First-principles data

* monoclinic Ac4N2Se2O (Cm, no. 8): PBEsol mean distance from O to its 5 nearest neighbours 2.926 Å, mean distance from Se to its 5 nearest neighbours 3.256 Å
* rhombohedral Sc4In2GaN7 (R3m, no. 160): PET-MAD-S 1.6+D3(BJ) (machine-learned potential) shear modulus (Hill average) 126.3 GPa, Young's modulus (Hill average) 315.9 GPa, elastic constant C11 403.5 GPa, elastic constant C12 133.4 GPa, elastic constant C13 101.4 GPa, elastic constant C33 421.0 GPa
* CsCl-type PdAl, ε_biax = -1.2% in the (001) plane: SG4 density of states within about 0.2 eV of the Fermi level 0.319 states/eV per atom, mean Fermi velocity 10.31 10⁵ m/s
* hexagonal Sc2AsTe (P63/mmc, no. 194), ε_biax = -3% in the (0001) plane: WC density of states within about 0.2 eV of the Fermi level 0.523 states/eV per atom
* tetragonal Y3Ni2Ag (P4/mmm, no. 123): r2SCAN lowest optical phonon at the zone centre (negative if imaginary) 55.58 cm⁻¹
* tetragonal Mg2HfZrAu4 (P4/mmm, no. 123): SCAN density of states within about 0.2 eV of the Fermi level 0.464 states/eV per atom
* Ta2O5 (Pmmn), -1.5% uniaxial strain along [010]: PBEsol (remark: without LO-TO splitting) highest zone-center phonon frequency 1015 cm⁻¹
* tetragonal Sc4Zr2In2ON (I4/mmm, no. 139): rMS-RPBEl density of states within about 0.2 eV of the Fermi level 0.704 states/eV per atom
* trigonal AlPGeS (P3m1, no. 156): LDA elastic constant C13 14.46 GPa, elastic constant C33 26.27 GPa, elastic constant C44 9.41 GPa, Poisson's ratio (Hill average) 0.241
* tetragonal V2Pd5Pt (I4/mmm, no. 139): vdW-DF2 (remark: not the ground state) density of states within about 0.2 eV of the Fermi level 1.236 states/eV per atom, spin polarisation near the Fermi level 79.45 %, largest spin moment on one atom 1.444 μB
* cubic Y2Ir6B (Fm-3m, no. 225): HSEsol calculated band gap 0.0 eV
* orthorhombic TiIrRhPt (Pmmm, no. 47): WC density of states within about 0.4 eV of the Fermi level 0.566 states/eV per atom
* rhombohedral CdGa4P4Se (R3m, no. 160), +1% uniaxial deformation along [0001]: r2SCAN volume 22 Å³ per atom
* tetragonal InGaAsP (P-4m2, no. 115): HSE06 lowest optical phonon at the zone centre (negative if imaginary) 54.36 cm⁻¹
* TiFeCoGa (F-43m): LDA volume 11 Å³ per atom
* K2TlTaSe4 (I-42m), -1.2% biaxial strain in the (001) plane: PBEsol energy relative to the unstrained cell 1.174 meV/atom, mean in-plane stress, positive in tension -0.524 GPa
* rhombohedral KYSSe (R3m, no. 160): r2SCAN hole mass (harmonic mean over directions) 0.556 m_e
* tetragonal NbRhNi2 (P4/mmm, no. 123): r2SCAN density of states within about 0.2 eV of the Fermi level 0.440 states/eV per atom, mean Fermi velocity 2.516 10⁵ m/s, Drude plasma energy (mean over directions) 2.943 eV, Drude plasma energy (in the basal plane) 2.952 eV, Drude plasma energy (along c) 2.926 eV, resistivity times mean free path, ρλ (mean over directions) 34.14 10⁻¹⁶ Ω m²
* orthorhombic ZnCd3Se2Te2 (Amm2, no. 38): PBEsol formation energy -0.5 eV per atom
* rhombohedral NbAgCo3Ni (R3m, no. 160): LDA (remark: doubtful) energy of mixing from NbAgCo4 and NbAgNi4 in the F-43m structure 6.126 meV/atom
* Sc2SbAsO6 (R3m): HSE06 calculated band gap 5.2 eV
* monoclinic Na2MgZrTe4 (P2/m, no. 10): r2SCAN+SOC (remark: doubtful: the gap is so narrow that the bands may be crossed or inverted) calculated smallest direct gap 0.142 eV
* rhombohedral indium(III) oxide (R-3, no. 148), +2.25% shear, axes [11-20] and [1-100]: LDA calculated smallest direct gap 1.168 eV [experimental value: unstrained In2O3 (Ia-3): band gap 2.6 eV]
* rhombohedral La3Au3BiSbPH3 (R3, no. 146): r2SCAN volume 20 Å³ per atom
* tetragonal Zr2RuIn (P4/mmm, no. 123): PET-OMat-S (machine-learned potential) bulk modulus 107 GPa
* cubic Sc2RuIr (Fm-3m, no. 225): PET-OMAD-S (machine-learned potential) volume 16 Å³ per atom
* orthorhombic PdPtIn2 (Immm, no. 71): LDA density of states within about 0.4 eV of the Fermi level 0.353 states/eV per atom
* tetragonal Mg2ScCu (I4/mmm, no. 139): PBEsol (remark: without LO-TO splitting) highest zone-center phonon frequency 261 cm⁻¹
* tetragonal Pt2CuIn (I4/mmm, no. 139): LDA (VWN) density of states within about 0.2 eV of the Fermi level 0.281 states/eV per atom, mean Fermi velocity 9.449 10⁵ m/s
* trigonal Au2CrO2 (P-3m1, no. 164), ε_biax = +1% in the (0001) plane: WC spin polarisation near the Fermi level 86.58 %, largest spin moment on one atom 2.383 μB
* trigonal PbZnSeTe (P3m1, no. 156): r2SCAN density 6.057 g/cm³, mean distance to the nearest neighbour 2.703 Å, lattice constant a 4.216 Å, lattice constant c 25.60 Å, mean distance from the Pb site to its 4 nearest neighbours 3.097 Å
* PbSn2ZnSe2S2 (Cm): MACE-MPA-0 (machine-learned potential) bulk modulus 25 GPa